First-principles data

crystal  system  functional  remark  result
low-density non-crystalline InGaZnO₄ (mass density 5.24 g/cm³)  H atom (neighbours Ga at 1.55 Å (which has 3 O); nearest O at 2.70 and 2.79 Å) at an O vacancy holding two H (charge 0; as two H on metals; the missing O was bonded to 2 Ga and 1 Zn; nearest metals Ga at 1.9 Å, Zn at 2.1 Å, Ga at 2.2 Å, In at 3.4 Å and Ga at 3.7 Å)  r2SCAN meta-GGA  such values missed their lab check, which had only other elements; a learned potential made the glass  ²H quadrupole coupling constant C_Q 0.075 MHz; asymmetry η_Q of the quadrupole coupling tensor 0.03
gaseous Ir(C2H4)2  name: bis(ethylene)iridium  PBE0-D3(BJ)//ωB97X-D3(BJ)  not checked against measurements; a ground state's spin is unsure; the ion may have a lower form  first adiabatic ionization energy 7.43 eV
amorphous Si3N4 with 4.3 NH2 and 4.3 NH per nm²  reaction AlH3(NMe3) → AlH3* + NMe3 (AlH3(NMe3) = trihydrido(trimethylamine)aluminium), 1.16 nm² cell, gas at 10 Pa  transition-state theory on rev-vdW-DF2//r2SCAN+rVV10  this method missed its lab check on sticking probabilities; its edge-sharing tetrahedra may be unusually reactive; one patch of a glass that a learned potential made; the saddle may be that of another motion; the slab has a lower form  E_a(from adsorbed state, 250 °C) in the Arrhenius rate law 0.36 eV; log10(k/s⁻¹) from the adsorbed state at 250 °C 10.3; log10 of the backward rate constant (s⁻¹) at 250 °C 10.5; base-10 logarithm of the reactive sticking coefficient, 250 °C 0.0
reaction 1/2 [RhCl3]2(g) + 4 AlI3(g) → RhAl(s) + 3 AlClI2(g) + 3 I2(g)  -  rev-vdW-DF2  this method missed its lab check, putting depositions too far uphill  reaction energy (electronic) -1.33 eV; thermodynamic driving force as ΔG of reaction at 200 °C, each gas at 1 bar -2.16 eV; thermodynamic driving force as ΔG of reaction at 300 °C, each gas at 1 bar -2.32 eV; thermodynamic driving force as ΔG of reaction at 400 °C, each gas at 1 bar -2.48 eV
bare W(110) surface  reaction [C4H9N]H* + HfCl4 → [C4H9N]HfCl3* + HCl at a full inhibitor layer of butylamine (bound by BuNH2 → C4H10N* + ½ H2; 6.1 per nm²), less one molecule per cell,, 1.48 nm² supercell, gas pressure 10 Pa  transition-state theory on rev-vdW-DF2//r2SCAN+rVV10  not checked against measurements; from a constrained structure, not a true saddle; the separated products may be too high; the top may be a constrained point on the way into the layer; with estimated vibrations  log10 of the net turnover frequency in s⁻¹ at 150 °C, neglecting competing reactions -23.8; log10 of the net turnover frequency in s⁻¹ at 250 °C, neglecting competing reactions -19.5; log10 of the net turnover frequency in s⁻¹ at 350 °C, neglecting competing reactions -16.6
bare W(110) surface relative to amorphous HfO₂ with 6.7 OH nm⁻²  initial uptake of tetrakis(dimethylamido)hafnium after the inhibitor pyrrole (100 Pa; a layer with a one-molecule gap in each cell wherever it stays), partial pressure of the precursor: 10 Pa  transition-state theory on optB88-vdW//r2SCAN+rVV10 (no better than guessing on published processes)  r2SCAN+rVV10 missed its lab check on sticking probabilities; first steps on ideal surfaces, not a film's selectivity; one patch of a glass that a learned potential made; this approach missed its lab check on selectivity; uptake on HfO2 is rough; uptake on W(110) may be too low  log10 uptake rate on W(110) minus log10 uptake rate on HfO₂ at 150 °C -0.2
pristine Rh(111)  surface Rh atom (bonded to 9 Rh, and to Ta of the adsorbate; 0.1 Å below the adsorbate-free surface's top heavy atom) beside intact adsorbed TaCl5, adsorbed at a surface density of 1.01 × 10¹⁴ per cm²  r2SCAN on r2SCAN+rVV10 geometries  -  Rh Bader charge (ground state) -0.18 e; Bader charge on core-ionised Rh, counting the hole's positive charge -0.26 e
slab model of the tetragonal Hf₀.₅Zr₀.₅O₂ (110) surface (P42/nmc, free-standing, 6 cation layers)  1 O replaced (2 Cl for each) per 26 Å² surface cell per side, layer-by-layer Hf/Zr ordering, indices of the 3.6 × 3.6 × 5.2 Å bulk cell  r2SCAN+rVV10  not checked against measurements; the film left that phase as it relaxed, and what it became depends on the search  average net cation charge from Bader analysis in cation layer 1 from the surface, mean of both surfaces 2.57 e; average net cation charge from Bader analysis in cation layer 2 from the surface, mean of both surfaces 2.67 e; average net cation charge from Bader analysis in cation layer 3 from the surface, mean of both surfaces 2.67 e